DFT results

hydroxylated monoclinic HfO2(-111) with 2.3 singly coordinated and 2.3 bridging OH per nm², after OH-for-Cl exchange at 4.6 per nm², one impact of a neutral 25 eV Ar atom, θ = 0°, impact point 0.1 Å from the uppermost Hf atom, impact parameter 1.97 Å to an Cl at +1.2 Å and 0.10 Å to an Hf at −0.3 Å relative to the top, Ts = 0 K; r²SCAN molecular dynamics (remark: not checked against measurements; one trajectory, not a mean); exit angle of the scattered Ar from the surface normal: 28 °; angle between the incident and final velocities of the scattered Ar: 152 °